First-principles data

| formula | space group | theory | result |
|---|---|---|---|
| Sc4ZnGa3 | R-3m | r2SCAN | elastic stiffness constant C11 173 GPa; elastic stiffness constant C12 51.7 GPa; elastic stiffness constant C13 28.8 GPa; elastic stiffness constant C33 195 GPa; elastic stiffness constant C44 38.2 GPa; elastic stiffness constant C14 -30.0 GPa |
| BaHf(AsO4)2 | C2/m | r2SCAN | elastic stiffness constant C11 65.6 GPa; elastic stiffness constant C12 41.0 GPa; elastic stiffness constant C13 22.1 GPa; elastic stiffness constant C22 172 GPa; elastic stiffness constant C23 49.9 GPa; elastic stiffness constant C33 102 GPa |
| PtInGe | C2/m | r2SCAN | elastic stiffness constant C11 230 GPa; elastic stiffness constant C12 99.6 GPa; elastic stiffness constant C13 72.7 GPa; elastic stiffness constant C22 144 GPa; elastic stiffness constant C23 84.2 GPa; elastic stiffness constant C33 155 GPa |
| BaAlSiH | P3m1 | r2SCAN | elastic stiffness constant C11 132 GPa; elastic stiffness constant C12 30.5 GPa; elastic stiffness constant C13 24.4 GPa; elastic stiffness constant C33 74.2 GPa; elastic stiffness constant C44 42.4 GPa; elastic stiffness constant C14 -16.1 GPa |
| TiPdAuAl | F-43m | r2SCAN | elastic stiffness constant C11 172 GPa; elastic stiffness constant C12 161 GPa; elastic stiffness constant C44 64.5 GPa |
| Mn3CrSn2(PO4)6 | P1 | r²SCAN+U | elastic stiffness constant C44 38.6 GPa; elastic stiffness constant C55 38.8 GPa; elastic stiffness constant C66 35.5 GPa; elastic stiffness constant C14 -4.2 GPa; elastic stiffness constant C15 -13.9 GPa; elastic stiffness constant C16 -1.7 GPa |
| K2Fe(SO4)2·2H2O | P-1 | r²SCAN+U | elastic stiffness constant C11 98.4 GPa; elastic stiffness constant C12 35.5 GPa; elastic stiffness constant C13 22.0 GPa; elastic stiffness constant C22 49.8 GPa; elastic stiffness constant C23 16.0 GPa; elastic stiffness constant C33 59.8 GPa |
| post-perovskite CaRuO3 | - | r2SCAN | elastic stiffness constant C11 378 GPa; elastic stiffness constant C12 108 GPa; elastic stiffness constant C13 74.0 GPa; elastic stiffness constant C22 231 GPa; elastic stiffness constant C23 129 GPa; elastic stiffness constant C33 377 GPa |
| Y3PtAl5 | P-62m | r2SCAN | elastic stiffness constant C11 164 GPa; elastic stiffness constant C12 46.5 GPa; elastic stiffness constant C13 61.0 GPa; elastic stiffness constant C33 166 GPa; elastic stiffness constant C44 90.4 GPa |
| TbFe2Ge2 | I4/mmm | r2SCAN | elastic stiffness constant C11 174 GPa; elastic stiffness constant C12 95.8 GPa; elastic stiffness constant C13 73.3 GPa; elastic stiffness constant C33 196 GPa; elastic stiffness constant C44 56.9 GPa; elastic stiffness constant C66 85.3 GPa |
| LaFe6Al6 | Immm | r2SCAN | elastic stiffness constant C11 260 GPa; elastic stiffness constant C12 38.0 GPa; elastic stiffness constant C13 73.9 GPa; elastic stiffness constant C22 257 GPa; elastic stiffness constant C23 9.1 GPa; elastic stiffness constant C33 251 GPa |
| CaSc2Zn9 | R-3m | r2SCAN | elastic stiffness constant C11 147 GPa; elastic stiffness constant C12 47.5 GPa; elastic stiffness constant C13 46.1 GPa; elastic stiffness constant C33 171 GPa; elastic stiffness constant C44 50.8 GPa; elastic stiffness constant C14 -0.9 GPa |